Y6Pd16Al7 [Fm-3m] / r²SCAN / minimum palladium–aluminum bond distance d_min: 2.58 Å / minimum yttrium–palladium bond distance d_min: 3.01 Å
Ag₄La₃Si₄ [Immm, no. 71] / r²SCAN / real permittivity ε′ at 633 nm: 5.3 / imaginary part of the dielectric constant at a wavelength of 633 nm: 16
ZrMn2BC [Cmcm] / r²SCAN / mean Bader charge on zirconium atoms: 1.91 e / mean Bader charge on manganese atoms: 0.45 e / mean Bader charge on boron atoms: -1.09 e / mean Bader charge on carbon atoms: -1.72 e
VCrNa₂Se₄ [P2/m, no. 10] / r²SCAN / electron density-of-states effective mass: 0.71 m0 / CB effective density of states at 300 K: 1.5e+19 per cm³ / energy separation to the next conduction band of the same spin: 1.60 eV / separation between the spin-up and spin-down conduction band minima: 1.11 eV / effective mass of holes: 2.0 m0 / m*_DOS,h: 3.8 m0